Computed values

HSE06 hybrid DFT run on diamond (carbon), Mg_C-Mg_C pair (remark: Mg_C–Mg_C(+2) is lower with its parts further apart; Mg_C–Mg_C(+2) may not be converged; a lower state of Mg_C–Mg_C(+2) may be missing; shallow levels aren't counted) finished: highest stable charge state = 2 e